Simulation summary

Compound & Space group & Case & Theory & Remark & Result \\
\hline
orthorhombic Sn3Pd2RhY2La & Amm2, #38 & (010) surface plane, film 12.9 angstroms in thickness & GAM & - & E_vac − EF 3.24 eV \\
tetragonal gold gallium selenide AuGaSe2 & P42/m, #84 & (101) surface plane, film 17.6 angstroms in thickness & HSE06 hybrid DFT & - & nearest-neighbor distance averaged over all atoms 2.404 Å; slab thickness d between the centres of the outermost atoms 17.39 Å; minimum distance between any two atoms 2.249 Å \\
monoclinic ordered Zr2Co2Al0.5Ga0.5 & C2/m, #12 & - & GGA-PBEsol & doubtful: it relaxed to a cell whose proportions differ from the given one's by over 8% & volume 15.4 Å^3/atom \\
trigonal hafnium zirconium tantalum nitride HfZr2Ta3N6 & P3m1, #156 & ruthenium incorporated on the tantalum sublattice (RuTa) (site 1 of 3), 1 in every 12 substituted & PET-OMAD-S (machine-learned potential) & - & energy of substitution 4.23 eV \\
orthorhombic Hf2Zn3In intermetallic & Fmmm, #69 & neutral hafnium vacancy (VHf) (next to 2 Hf, 2 In and 10 Zn), 36-atom cell, chemical potentials of the pure elements & r2SCAN meta-GGA & - & formation enthalpy 2.26 eV \\
tetragonal FeRh4ZnSn2 intermetallic & P4/mmm, #123 & - & GGA-PBEsol & - & volume 14.7 Å^3/atom \\
FeCo3Ni3 & P63/m & - & r2SCAN meta-GGA & - & volume 10.7 Å^3/atom \\
orthorhombic Ti2GeO6 & C222, #21 & - & revTPSS & - & heat of formation -2.49 eV per atom \\